Compound & Symmetry & Case & Theory & Remark & Result \\
\hline
Nb6MnAl & Pm-3 & Co_Mn defect, 1 out of 4 & GGA-PBEsol & - & DOS within ~0.4 eV of E_F 0.810 states/eV per atom \\
Ga4Al3N7 & Cm & neutral Al-on-Ga antisite (site 4 of 4), 28-atom cell & r²SCAN & - & avg. 1NN radial relaxation around the defect (+ outward, − inward) -0.049 angstrom; maximum host-atom displacement 0.053 angstrom \\
Sn2SiGe2(110) surface & C2/m & slab thickness = 9.7 Å & HSE & doubtful & DOS within ~0.2 eV of E_F 0.385 states/eV per atom \\
NbGe & - & slab model of the (001) surface, thickness ≈ 10 Å & HSE12s & - & work function 4.07 eV \\